Computed values

compound  symmetry  system  theory  remark  result
RhRuSrP2  I-4m2, No. 119  -  r2SCAN+SOC  -  density of states within about 0.2 eV of the Fermi level 0.306 states/eV per atom
(110) ordered Hf0.8Ti0.2Zn surface  P4/mmm, No. 123  t_film = 6.8 Å  HSE06  -  work function 4.41 eV
(110) ordered LaIn0.5Ga0.5 surface  P4/mmm, No. 123  t_film = 10.7 Å  optB88-vdW  -  work function 3.13 eV
Pb5STe2Se2  Imm2, No. 44  -  GFN1-xTB (tight binding)  -  volume 27.2 Å³ per atom
BiLa14Mg  P4/mmm, No. 123  neutral Vac_La (site 4 of 5), 32 atoms per supercell, pure elements as reference  r2SCAN  -  formation energy 1.51 eV
SnGeSSe3  P2_1/m, No. 11  -  MACE-MPA-0+D3(BJ) (machine-learned potential)  -  bulk modulus 32 GPa
(110) Rh2TaMg surface  P4/mmm, No. 123  t_film = 8.6 Å  PBEsol  -  work function 4.49 eV
AuSb2S2  P21/m  sheet, 1 layer  HSE06  doubtful  work function 5.55 eV